Computed values

[phonons alone in PBEsol, at 300 K] ε-Ti₂N: electron MFP at room temperature = 6.5 nm
[phonons alone in PBEsol, at 300 K] orthorhombic Sc₃TaN₄ (#65): electron MFP at room temperature = 8.7 nm
[phonons alone in PBEsol, at 300 K] monoclinic La₃CoZn (#12): electron MFP at room temperature = 2.0 nm
[phonons alone in r2SCAN, at 300 K] orthorhombic YPd₂Ga (#62): electron MFP at room temperature = 3.95 nm, phonon contribution to the electrical resistivity at room temperature at the r2SCAN level, with any spin-orbit coupling (SOC) correction included = 47.94 μΩ-cm
[phonons alone in PBEsol, at 300 K] milotaite (PdSbSe): electron MFP at room temperature = 7.8 nm
[phonons alone in r2SCAN, at 300 K] La3ZnN (Pnma): electron MFP at room temperature = 4.3 nm, phonon contribution to the electrical resistivity at room temperature = 159.90 μΩ-cm
[phonons alone in r2SCAN, at 300 K] orthorhombic Ti₂CuSi₄ (#63): electron MFP at room temperature = 9.0 nm
[the Boltzmann equation for a metal (on r2SCAN's electron-phonon coupling, with PBEsol's spin-orbit correction)] cubic ZrW₂ (#227): electron MFP at room temperature = 15.0 nm, phonon contribution to the electrical resistivity at room temperature = 12.01 μΩ-cm, 300 K resistivity of 8-nm-wide square nanowires from r2SCAN, corrected for spin-orbit interaction where applicable = 31.3 μΩ-cm, r2SCAN Drude scattering time τ of electrons at room temperature, including any SOC correction = 20.2 fs, r2SCAN electrical resistivity anisotropy ratio (max/min, including any SOC correction) = 1.00, phonon-limited resistivity at room temperature along the most conductive direction (r2SCAN, with any spin-orbit correction) = 12.01 μΩ-cm
[phonons alone in PBEsol, at 300 K] orthorhombic ZrGe₂ (#63): electron MFP at room temperature = 10.4 nm
[phonons alone in PBEsol, at 300 K] tetragonal CaZnAl₃ (#107): electron MFP at room temperature = 22.2 nm
[phonons alone in PBEsol, at 300 K] Sc2PdCu2 (I4/mmm): electron MFP at room temperature = 10.3 nm
[phonons alone in r2SCAN, at 300 K] rhombohedral TiNbC₂ (#166): electron MFP at room temperature = 5.5 nm, phonon contribution to the electrical resistivity at room temperature = 18.73 μΩ-cm